Simulation summary

| crystal | space group | method | DOS within ~0.2 eV of EF [states/eV per atom] | mean magnitude of the group velocity on the Fermi surface [10⁵ m/s] | spin polarization near EF [%] | largest atomic spin magnetic moment [Bohr magnetons] |
|---|---|---|---|---|---|---|
| RuPtPdCu | F-43m, cubic | r²SCAN+rVV10 | 0.712 | 2.811 | -34.34 | 2.201 |